DFT results

## the reaction N2H4* → 2 NH2* on Ru(0001) precovered with 1.9 (EtCp) per nm², 1.59 nm² cell
RPBE//rev-vdW-DF2 results
remark: the clean surface's cell may differ in width
change in apparent activation energy relative to the clean surface, both measured from the gas phase: 0.93 eV

## surface step MoO2Br2* + H* → MoO2Br* + HBr* on an Mo(110) slab carrying 10.7 preadsorbed H atoms per nm², 1.12 nm² surface supercell
r2SCAN+rVV10//rev-vdW-DF2 results
remark: the same calculation in rev-vdW-DF2 missed its lab check on clean surfaces' barriers; only an estimate, as no saddle converged; the clean surface's value is doubtful
change in apparent activation energy relative to the clean surface, both measured from the gas phase: 2.06 eV

## the reaction Rh(CH2CHCH2)3* → Rh(CH2CHCH2)2(CH2CHCH)* + H* on Rh(111) precovered with 3.8 NH per nm², 1.57 nm² cell
rev-vdW-DF2 results
remark: this method missed its lab check on clean surfaces' barriers; it binds differently on the clean surface
change in apparent activation energy relative to the clean surface, both measured from the gas phase: 0.52 eV

## C2H2* dissociation to 2 CH* on Ir(111) pre-covered with 16.5 Si atoms/nm², 1.03 nm² surface supercell
RPBE//rev-vdW-DF2 results
remark: the layer has a lower arrangement that the search missed; the surface itself rearranges; the layer is metastable; the clean surface's value is doubtful
change in apparent activation energy relative to the clean surface, both measured from the gas phase: 0.92 eV